* Ba<sub>4</sub>Mn<sub>3</sub>Cr(SO<sub>4</sub>)<sub>8</sub> (No. 5): r²SCANh band gap by r2SCANh 2.94 eV